- ordered Sn0.5Si3.5Ge3C (R3m), +1.6% biaxial (0001) strain at constant perpendicular cell length: BEEF-vdW E_strained − E_unstrained 5.987 meV/atom, mean in-plane normal stress in the tension-positive convention 2.982 GPa